1. BaSr2V3O9 (P-3m1): MACE-MPA-0 (machine-learned potential) volume per atom 12.3 A^3/atom